Calculated properties

- β-K2SO4-type Ba<sub>2</sub>SiO<sub>4</sub>, Y replacing Ba (Y<sub>Ba</sub>) (7-fold site), substituted fraction x = 1/8: DFT (PBEsol) calculated largest E<sub>g</sub> near the Fermi energy 4.601 eV, calculated electronic gap between occupied and empty levels 0.000 eV
- Al<sub>2</sub>In<sub>4</sub>P<sub>5</sub>Sb (P1, #1), Sn replacing P (Sn<sub>P</sub>) (site 4 of 5), substituted fraction x = 1/10: r²SCAN+D3(BJ)-ATM (remark: doubtful: the moment doesn't fit the electron count, so bands are partly filled on this k-mesh) total magnetization of the cell 0.556 Bohr magnetons, largest on-site spin moment 0.103 Bohr magnetons
- AuPd<sub>4</sub>La<sub>2</sub>Sb<sub>3</sub> (C222, #21), Cd replacing Sb (Cd<sub>Sb</sub>) (4-fold site), substituted fraction x = 1/9: PET-MAD-S 1.6 (machine-learned potential) substitution energy 0.88 eV
- Cd<sub>3</sub>LiCsO<sub>4</sub> (Cm, #8), (010) surface plane, 5.6 Å thick: hybrid DFT (HSE06) E<sub>vac</sub> − E<sub>VBM</sub> 5.20 eV
- Zr<sub>5</sub>N<sub>2</sub> (P-1, #2), neutral Zr monovacancy (V<sub>Zr</sub>) (site 1 of 3), 28-site supercell: DFT (r2SCAN) average DOS within approximately ±0.4 eV of the Fermi level 0.723 states/eV per atom
- Mg2SiO4 (P-3m1), In substituting for Si, 1 in 6: r²SCAN+rVV10 substitution energy 7.74 eV
- Ga<sub>4</sub>Ag<sub>2</sub>La<sub>3</sub> (C2/m, #12): DFT (r2SCAN) unit cell dimension a 11.26 Å, lattice constant b 4.638 Å, lattice constant c 8.782 Å, D<sub>calc</sub> 7.086 g/cm3, average nearest-neighbour interatomic distance 2.842 Å, lattice parameter β (conventional cell) 111.3 degrees
- Ti5Ge3 (P63/mcm), W substituting for Ti (8-fold site), 1 in 20: hybrid DFT (HSE06) average DOS within approximately ±0.4 eV of the Fermi level 0.441 states/eV per atom
- delta-Pd2Al3 (P-3m1), Si substituting for Pd, 1 in 18: r²SCAN+SOC substitution energy 2.58 eV
- Mg15Si (P-6m2), neutral Mg vacancy (site 2 of 5), 48-atom cell, Si-rich: optB88-vdW (remark: doubtful: it includes the strain energy of another functional's geometry) defect formation energy 0.66 eV
- Sn<sub>2</sub>Ta (I4/mcm, #140): DFT (PBEsol) B<sub>0</sub> 113 GPa
- Sn2AsTe (R-3m): rMS-RPBEl average DOS within approximately ±0.4 eV of the Fermi level 0.461 states/eV per atom
- Na<sub>4</sub>SiCN<sub>4</sub> (C2/m, #12): AM05 (remark: doubtful: it includes the strain energy of another functional's geometry) ΔE<sub>mix</sub> vs. C2/m Na<sub>2</sub>CN<sub>2</sub> and C2/m Na<sub>2</sub>SiN<sub>2</sub> 25.99 meV/atom
- AgAuBaGe<sub>2</sub> (I-4m2, #119): DFT (r2SCAN) unit cell dimension a 4.628 Å, lattice constant c 10.66 Å
- RuCa<sub>3</sub>O<sub>6</sub> (R-3, #148), neutral O monovacancy (V<sub>O</sub>) (site 1 of 2), 40-site supercell: PBEsol+DMFT largest long-lived d-shell local moment in the paramagnetic state 2.275 Bohr magnetons, largest instantaneous d-shell magnetic moment 2.612 Bohr magnetons
- CoBaP<sub>2</sub>O<sub>7</sub> (P-1, #2): hybrid DFT (HSE06) calculated largest E<sub>g</sub> near the Fermi energy 4.910 eV, largest on-site spin moment 2.686 Bohr magnetons